* hexagonal Sc$_{2}$Ni$_{2}$N$_{3}$I$_{3}$ (#187): PBE N(E) within ~0.2 eV of E$_{F}$ 0.309 states/eV per atom, spin polarization near the Fermi level 24.25 %, largest local magnetic moment (spin contribution) 0.856 μB